PBEsol ΔSCF on r2SCAN+rVV10 geometries gives a surface Ni atom (bonded to 6 Al and 3 Ni, and to C of the adsorbate; 0.1 Å below the adsorbate-free surface's top heavy atom; one of 2 alike) beside reacted CF (split into C (on Al and Ni) and F (on Al)) on bare, unpassivated (110) NiAl (coverage 1.08 per nm²) (remark: its lab check passed, but had no case like this; other products may be lower) a core-level Ni 2p3/2 binding energy (from the Fermi level, calibrated to one measured line) of 853.03 eV and a core-level Ni 2p3/2 binding-energy shift (relative to the substrate's own line) of 0.16 eV.
r2SCAN ΔSCF on r2SCAN+rVV10 geometries gives a surface Ni atom (bonded to 4 Si, and to Cl of the adsorbate; 0.1 Å above the adsorbate-free surface's top heavy atom) beside intact adsorbed BCl3 on clean NiSi(010) (Pnma setting, b the shortest axis) (coverage 0.89 per nm²) (remark: its lab check passed, but had no case like this; the thin slab distorts; the surface is metastable, as it has a lower form; its calibration, in a metal, may not carry over; at best metastable, as a reacted form is lower) a core-level Ni 2p3/2 binding energy (from the Fermi level, calibrated to one measured line) of 852.91 eV.